DFT results

Pu4S3OF4 [No. 121]; DFT (PBEsol) (remark: doubtful: the cell and its end members may not have kept one structure); mixing energy relative to PuOF and PuSF in the P4/nmm structure 70.58 meV per atom